{"compound": "H atom elimination from SbHF₂ upon gas-phase electron capture to leave the SbF₂⁻ anion", "method": "CCSD(T)//ωB97X-D3(BJ)", "remark": "not checked against measurements", "thermodynamic threshold energy at 0 K [eV]": 1.32}
{"compound": "the reaction Ru(tmm)* → Ru* + tmm* on Ru(10-11)", "system": "tmm: trimethylenemethane", "method": "optB88-vdW//rev-vdW-DF2", "remark": "the same calculation in rev-vdW-DF2 missed its lab check; an earlier saddle may be higher", "forward barrier E_a,fwd, referenced to the adsorbed reactant [eV]": 0.25}
{"compound": "CaF2-type NiSi₂", "method": "RPBE + Boltzmann transport with electron-phonon scattering", "remark": "the same calculation in r2SCAN missed its lab check", "ρ_ph(295 K) [uOhm cm]": 11.5, "phonon-limited electron mean free path at 295 K, calculated as ρλ divided by the phonon-limited resistivity [nm]": 10.9}
{"compound": "HCl* → Cl* + H* on C-precovered Mo(110) (5.3 C/nm²)", "system": "in-plane cell area 1.12 nm²", "method": "RPBE//rev-vdW-DF2", "remark": "not checked against measurements; an adsorbed state may be short-lived; the surface itself rearranges; the layer rearranges into a lower form than its reference; the layer has a lower arrangement that the search missed", "energy of reaction with all species adsorbed separately [eV]": -2.50}
{"compound": "Si(001)-(2×1):H surface (termination intact outside the sites involved)", "system": "band of the Ge-H stretch of GeH2 bonded to two Si (the lower in wavenumber of 2 such; one mode per cell) at the reacting site before the step Cl* + H* → HCl(g) (with one atom from each of two neighbouring top atoms that aren't dimerised (GeH-Cl and GeH-H); each site atom also has an outer H), in-plane cell area of 2.4 nm²", "method": "DFT-PBEsol", "remark": "not checked against measurements; rough, from few k-points", "infrared band strength per cell, summed over the two in-plane axes [km/mol]": 240}
{"compound": "surface-bound AlBrI₂ on aluminum-terminated Al₃Ti(110)", "method": "r2SCAN+rVV10//rev-vdW-DF2", "remark": "the same calculation in rev-vdW-DF2 missed its lab check", "chemisorption or physisorption energy (negative if bound) [eV]": -2.41, "formation energy relative to Al(s), HBr(g), HI(g) and H₂(g) [eV]": -5.35}
{"compound": "As2Se3", "space_group": "C2/m", "system": "interstitial W, with the pure elements as reservoirs", "method": "DFT-HSE06", "remark": "a lower state may be missing; a hybrid suits this metal reservoir poorly; not checked against measurements", "formation energy with the Fermi level at midgap [eV]": 1.35, "most stable charge state with the Fermi level at midgap [e]": 4, "E_f(q = +4, E_F = E_VBM) [eV]": -0.69, "E_f(q = +2, E_F = E_VBM) [eV]": 0.36, "E_f(q = 0, E_F = E_VBM) [eV]": 1.58, "E_f(q = -2, E_F = E_VBM) [eV]": 3.54}
{"compound": "deposition of TiSi₂(s) from TiI₄(g) and 4 SiH₂Cl₂(g), releasing 2 SiI₂(g) and 8 HCl(g)", "method": "rev-vdW-DF2", "remark": "this method missed its lab check, putting depositions too far uphill", "ZPE-uncorrected reaction energy (electronic energies only) [eV]": 8.59, "ΔG_rxn (200 °C, each gas at 1 bar) [eV]": 5.26, "ΔG_rxn (300 °C, each gas at 1 bar) [eV]": 4.61, "ΔG_rxn (400 °C, each gas at 1 bar) [eV]": 3.96}
{"compound": "HfCp(NMe2)3 adsorbed on hydroxylated bixbyite Y2O3(111), with 3.1 bridging OH per nm²", "system": "not dissociated, surface concentration 0.52E14 cm-2", "method": "ωB97M-V//r2SCAN+rVV10", "remark": "not checked against measurements; a bond of the surface opens", "E_slab+ads − E_slab − E_ads,free [eV]": -1.67}
{"compound": "VBr₃⁺ + O + 2e⁻ channel in electron ionization of gaseous VOBr₃", "method": "CCSD(T)//ωB97X-D3(BJ)", "remark": "not checked against measurements; some of this molecule's thresholds have a large triples correction", "thermodynamic threshold energy at 0 K [eV]": 14.75}
{"compound": "wurtzite Al0.75Sc0.25N with Y on 8.33% of the cation sites", "system": "(0001) film at 0% biaxial strain, one quasi-random Al32Sc12Y4N48 cell", "method": "r2SCAN+rVV10", "crystal volume per cation-sublattice site [Å3]": 23.50, "c/a axial ratio": 1.532, "average internal parameter u": 0.3953, "mean in-plane stress (tensile positive) [GPa]": 0.0}
{"compound": "step SiF₂(NH₂)(N(SiH₃)₂) + H₂O → SiF₂(OH)(NH₂) + SiH₃(NHSiH₃) in aqueous medium", "system": "1 M undissociated species in pure water, implicit solvent only", "method": "LC-ωPBE-D3(BJ)/SMD//B3LYP-D4", "remark": "checked against only a few measurements", "Gibbs free energy of reaction at 25 °C [kJ mol⁻¹]": -35.8}